Computed values

Sc2Hf2Pd9Pt3 (space group I4/mmm) was studied in r2SCAN, where its volume equals 15.8 A^3/atom. strontium carbide (SrC2) (space group P-1) (on the lattice of CaC2) was studied in PBEsol, where its static dielectric constant equals 8.5. Within PET-MAD-S 1.6 (machine-learned potential), YAu4Ag2 (space group I4/mmm) (-1% biaxial strain in the (001) plane) is found to have a volume of 19.3 A^3/atom. Within HSE06, Pb4MgS5 (space group I4) is found to have a theoretical density of 6.703 g/cc, an average nearest-neighbor distance of 2.691 Å, a cell parameter a of 9.207 Å, a length of lattice vector c of 5.924 Å and a mean Mg-site bond distance (CN = 5) of 2.624 Å. Within TM, Zr3TaSe8 (space group R-3m) is found to have a DOS within ~0.4 eV of E_F of 0.336 states/eV per atom. In2SnS4 (space group Cmcm) was studied in r2SCAN, where its hole effective mass m_h* harmonically averaged over directions equals 0.376 m0. Within LDA, ZnCoTe2 (space group P-4m2) (remark: doubtful: it relaxed to a cell whose proportions differ from the given one's by over 8%) is found to have an E_form of -0.02 eV per atom. Within HSE06+BSE, Hg3PbS2Se2 (space group Cmm2) is found to have a median optical transition energy E_med of 3.292 eV.